Simulation summary

- Fe3Rh3Pd2 (R-3m, No. 166): r2SCAN maximum on-site magnetic moment 3.48 Bohr magnetons, magnitude of the spin polarization at the Fermi level 74 %
- CaSmCoRuSi2 (P4/nmm): r2SCAN (remark: 4f moments left out) maximum on-site magnetic moment 0.98 Bohr magnetons, magnetisation μ0M 0.13 T, magnitude of the spin polarization at the Fermi level 25 %, lowest energy among non-FM spin configurations, referenced to FM 4 meV per magnetic atom
- CuCoCr2Te6 (I4_1/amd, No. 141): r²SCAN+rVV10 maximum on-site magnetic moment 3.00 Bohr magnetons, magnetisation μ0M 0.00 T, magnitude of the spin polarization at the Fermi level 0.00 %, lowest energy among non-FM spin configurations, referenced to FM -5 meV per magnetic atom
- FeGeVO5 (C2/c, No. 15): r²SCAN+U maximum on-site magnetic moment 3.98 Bohr magnetons, magnetisation μ0M 0.37 T, lowest energy among non-FM spin configurations, referenced to FM -92 meV per magnetic atom
- Li9Fe6V(PO4)8 (Pm, No. 6): r²SCAN+U (remark: the magnetic order is undecided) maximum on-site magnetic moment 3.46 Bohr magnetons, magnetisation μ0M 0.04 T, lowest energy among non-FM spin configurations, referenced to FM -10 meV per magnetic atom
- Ca5Nb3O12 (P21/c): r2SCAN maximum on-site magnetic moment 0.33 Bohr magnetons, magnetisation μ0M 0.00 T, lowest energy among non-FM spin configurations, referenced to FM -2 meV per magnetic atom
- Mn7W2N9 (C2, No. 5): r2SCAN (remark: the magnetic order is undecided) maximum on-site magnetic moment 3.69 Bohr magnetons, magnetisation μ0M 0.00 T, magnitude of the spin polarization at the Fermi level 0.00 %, lowest energy among non-FM spin configurations, referenced to FM -368 meV per magnetic atom
- K4FeTe3 (Cc, No. 9): r2SCAN (remark: the magnetic order is undecided) maximum on-site magnetic moment 3.38 Bohr magnetons, magnetisation μ0M 0.03 T, lowest energy among non-FM spin configurations, referenced to FM -3 meV per magnetic atom
- V2B2O5 (P-1, No. 2): r²SCAN+U maximum on-site magnetic moment 2.25 Bohr magnetons, magnetisation μ0M 0.00 T, lowest energy among non-FM spin configurations, referenced to FM -67 meV per magnetic atom
- Cr6Ru (I4/mmm, No. 139): r2SCAN maximum on-site magnetic moment 2.43 Bohr magnetons, magnetisation μ0M 0.00 T, magnitude of the spin polarization at the Fermi level 0.00 %
- NbCoAl (Imma, No. 74): r2SCAN maximum on-site magnetic moment 1.48 Bohr magnetons, magnetisation μ0M 0.43 T, magnitude of the spin polarization at the Fermi level 32 %, lowest energy among non-FM spin configurations, referenced to FM 10 meV per magnetic atom
- Ta2Mn3Ge (P-3m1, No. 164): r2SCAN maximum on-site magnetic moment 0.95 Bohr magnetons, magnetisation μ0M 0.15 T, magnitude of the spin polarization at the Fermi level 100 %, lowest energy among non-FM spin configurations, referenced to FM 27 meV per magnetic atom